{"formula": "monoclinic La3YTe6", "sg": "P21/c", "xc": "r²SCAN+rVV10", "ΔE_hull [meV per atom]": 70, "cohesive energy of the solid [eV atom⁻¹]": 4.97, "density [g/cc]": 5.90, "ΔHf (incl. SOC) [eV atom⁻¹]": -1.760}
{"formula": "trigonal KCdCrCl6", "sg": "P-31c", "xc": "r²SCAN+U+rVV10", "mean K Bader volume [Å3]": 21.5, "mean Cd Bader volume [Å3]": 15.9, "mean Cr Bader volume [Å3]": 9.2, "mean Cl Bader volume [Å3]": 31.7}
{"formula": "monoclinic Ni2Cu8Au", "sg": "C2/m", "xc": "r2SCAN", "interband ε2 averaged over 800–2500 nm": 32}
{"formula": "CaCuAgSn2", "sg": "I-4m2", "case": "119Sn Mössbauer spectrum", "xc": "r2SCAN", "Sn isomer shift δ (vs. CaSnO3 or SnO2) [mm/s]": 1.85, "QS(Sn) [mm/s]": -0.53, "electric field gradient Vzz at Sn [×10²¹ V/m²]": 6.40, "(Vxx − Vyy)/Vzz at the Sn site": 0.19}